{"formula": "ordered Mg0.75Zn0.25Te", "sg": "#215", "xc": "GGA-PBEsol", "remark": "without LO-TO splitting", "highest Γ-point phonon frequency [cm^-1]": 272}
{"formula": "Cu3AsS4", "sg": "Pmn21", "xc": "r²SCAN", "softest optical mode frequency at q = 0 (negative if unstable) [cm^-1]": 62.73}
{"formula": "linzhiite (iron disilicide)", "case": "uniaxial [001] strain of -2%", "xc": "LDA", "softest optical mode frequency at q = 0 (negative if unstable) [cm^-1]": 235.6}
{"formula": "Y2CN2O2", "sg": "#194", "case": "uniaxial [0001] strain of +1.5%", "xc": "PET-OMat-S (machine-learned potential)", "strain energy [meV atom⁻¹]": 1.741, "uniaxial stress (tension positive) [GPa]": 2.652}